| Crystal | Case | Theory | Remark | Result |
|---|---|---|---|---|
| B- and P-doped silica glass with B:P:Si = 3:2:14 (simulated as Si$_{28}$B$_{6}$P$_{4}$O$_{75}$) | reaction P=O + H2O → P(OH)-OH of one molecule with one P=O bond, reaction at one representative 1.45 Å bond, the attacked phosphorus lying 1.45, 1.56, 1.57 and 1.61 Å from its four bonded O atoms, the double-bonded oxygen joined to 1 P | r2SCAN+rVV10 | the glass is a bond-switching model | computed gap of the cell at Γ (before the molecule comes) 5.77 eV; computed gap of the cell at Γ (with the molecule beside it, before it reacts) 5.40 eV; computed gap of the cell at Γ (at the transition state) 5.38 eV; computed gap of the cell at Γ (in the product) 5.66 eV |
| Al2O3 on 4H-SiC(0001) | C atom (bonded to 1 O at 1.46 Å and 3 Si at 1.88 to 1.90 Å; 1.0 Å into the 4H-SiC from the interface at the C face (000-1) of 4H-SiC) in a stack | HSE06 ΔSCF | atoms' shifts narrowly missed their lab check; one small model of the interface | core-level C 1s binding-energy shift (relative to the mean line inside the 4H-SiC) 1.71 eV |
| clean (0001) facet of Ru | full inhibitor layer of ethanethiol (bound by EtSH → C2H5S* + ½ H2), 1.57 nm² periodic slab, molecular surface concentration 6.3 nm⁻² | RPBE//r2SCAN+rVV10 | r2SCAN+rVV10 missed its lab check on layers' densities and losses | mean reaction energy per molecule -0.81 eV; reaction energy of putting back the most weakly held molecule 0.35 eV |
| [Ag(H$_{2}$O)$_{5}$]⁺(aq) + NO$_{3}$⁻(aq) ⇌ [Ag(NO$_{3}$)(H$_{2}$O)$_{3}$](aq) + 2 H$_{2}$O | ligand, in any protonation state: nitrate | PBE0-D3(BJ)/SMD//B3LYP-D4 with no outer waters | the same calculation in ωB97M-V/SMD missed its lab check; the method's mean absolute error on like measurements is 8.8 log units; a structure keeps a stray imaginary mode | log10 of the binding constant at 25 °C 1.7 |